Simulation summary

According to DFT (r2SCAN), an O atom (neighbours In at 2.10 Å (which has 5 O), In at 2.11 Å (5 O), In at 2.14 Å (4 O); 2.19 Å from the defect) at an O vacancy holding one H (charge -1; as H on metal; the missing O was bonded to 3 In; nearest metals In at 2.0 Å, In at 2.2 Å, In at 2.3 Å, Ga at 3.2 Å and Zn at 3.6 Å) in a-InGaZnO4 (low density, 4.75 g/cc) (remark: such values missed their lab check; a learned potential made the glass; it may ionize in a larger cell; metals trap two of the electrons, and in HSE06 such forms are almost never as stable as charge +1) has a ¹⁷O quadrupole coupling constant (C_Q) of 3.68 MHz and an EFG tensor asymmetry of 0.50.